First-principles data

Formula & Symmetry & Method & Lowest optical phonon frequency at Γ (imaginary shown as negative) [cm^-1] \\
\hline
Cd4Zn2Se5Te & P3m1 & PET-OMat-S (machine-learned potential) & 22.05 \\